Simulation summary

beta-AlLi (Fd-3m), (110)-oriented single crystal, current direction [1-10], completely diffuse boundary scattering at the surfaces; r2SCAN + a Boltzmann size-effect model (remark: not checked against measurements; its bulk resistivity comes from a calculation that missed its lab check); square-wire resistivity at 295 K and 5 nm linewidth: 120 μΩ·cm; square-wire resistivity at 295 K and 10 nm linewidth: 80.9 μΩ·cm; square-wire resistivity at 295 K and 20 nm linewidth: 60.0 μΩ·cm
clean Ru(0001) surface, reaction Hf(NEtMe)4 → C12H31HfN4* + H* (by C-H scission; Hf(NEtMe)4 = tetrakis(ethylmethylamido)hafnium) at a full inhibitor layer of butanal (bound by butanal → C4H7O* + ½ H2; 3.8 per nm²), 1.57 nm² slab cell, gas phase at 10 Pa; transition-state theory on optB88-vdW//r2SCAN+rVV10 (remark: not checked against measurements; an unconfirmed saddle; assumes that the H is carried off; the inhibitors move aside, over an unknown barrier; with estimated vibrations); log10 of the net turnover frequency in s⁻¹ at 150 °C, neglecting competing reactions: -9.3; log10 of the net turnover frequency in s⁻¹ at 250 °C, neglecting competing reactions: -8.9; log10 of the net turnover frequency in s⁻¹ at 350 °C, neglecting competing reactions: -8.5
fluorinated m-HfO2(-111) slab with 18.3 F atoms per nm² of surface, C atom (bonded to O and 2 C; one of 2 alike) of intact adsorbed hexafluoroacetylacetone (enol), adsorption density 0.76 nm⁻²; r2SCAN on r2SCAN+rVV10 geometries (remark: the surface is metastable, as it has a lower form; a bond of the surface opens); net Bader charge of the carbon atom in the ground state: 0.64 e; final-state Bader charge of C, including the core-hole charge: -0.35 e; number of electrons gained by the adsorbate on core-hole formation from Bader analysis, which overestimates the charge transfer: 0.10; range of initial-state C 1s core-level shifts among like atoms (max − min): 0.15 eV
gas-phase dissociative ionization e⁻ + La(vinyl)Cl2 → La(vinyl)Cl⁺ + Cl + 2 e⁻; ωB97M-V//ωB97X-D3(BJ) (remark: not checked against measurements); 0 K thermochemical threshold energy: 10.74 eV
In-Ga-Zn oxide (amorphous, 4:2:3 metal atomic ratio), Ga atom (bonded to 5 O at 1.83 to 2.06 Å), non-defective cell, melt-quench realization 3; r2SCAN with semicore states (remark: such values missed their lab check; a learned potential made the glass); NQCC C_Q for Ga-71: -20.1 MHz
clean NiSi(010) slab (Miller indices referred to the Pnma cell with b shortest), Si atom (bonded to 4 Br) of intact adsorbed SiBr4, adsorption density 0.89 nm⁻²; RPBE ΔSCF on r2SCAN+rVV10 geometries (remark: its lab check passed, but had no case like this; the thin slab distorts; the surface is metastable, as it has a lower form; at best metastable, as a reacted form is lower); Si 2p3/2 binding energy (referenced to the Fermi level, calibrated to one measured line): 102.49 eV; Si 2p3/2 core-level shift with respect to the substrate line: 2.81 eV
wurtzite Al0.67Sc0.33N with Y on 8.33% of the cation sites, (0001) film at +3% biaxial strain, one quasi-random Al28Sc16Y4N48 cell; r2SCAN (remark: not checked against measurements); static k value perpendicular to the c-axis at fixed strain: 10.63; static dielectric tensor component ε33 at fixed strain: 17.42
Sc–Rb pair (neutral atoms, isolated), lowest state found, referenced to the free atoms; scalar-relativistic PBE0 (remark: not checked against measurements); energy relative to the separated atoms at R = 2 Å: 3.890 eV; energy relative to the separated atoms at R = 2.2 Å: 2.005 eV; energy relative to the separated atoms at R = 2.4 Å: 1.049 eV; energy relative to the separated atoms at R = 2.6 Å: 0.516 eV; energy relative to the separated atoms at R = 2.8 Å: 0.197 eV; energy relative to the separated atoms at R = 3 Å: 0.015 eV